Q: What does r2SCAN meta-GGA give for an In atom (neighbours O at 2.05, 2.12, 2.13, 2.17 and 2.29 Å; nearest metal Ga at 3.06 Å; 5.7 Å from the defect) at an O vacancy (charge +1; the missing O was bonded to 2 Ga and 2 Zn; nearest metals Zn at 1.4 Å, Ga at 1.8 Å, Zn at 2.3 Å, Ga at 2.3 Å and Ga at 3.4 Å) in amorphous In-Ga-Zn oxide (In:Ga:Zn = 1:3:2) (remark: a learned potential made the glass; this form is never the stable one in HSE06)?
A: The site-projected s spin magnetisation (PAW sphere) is 0.001 electrons, the p-electron spin moment of the atom within its PAW sphere is 0.000 electrons and the d-orbital spin population in the atom's PAW sphere is 0.000 electrons.